optB86b-vdW on r2SCAN geometries predicts that vacancy-mediated migration of Sb in CoSi2 [Fm-3m] (replacing silicon, with a silicon-site vacancy as its partner) (remark: not checked against measurements; an upper bound; activation energies built on it missed their lab check) has a migration energy for three-dimensional diffusion of 1.60 eV and an energy of the highest solute–vacancy exchange transition state above the lowest-energy solute–vacancy pair of 1.13 eV.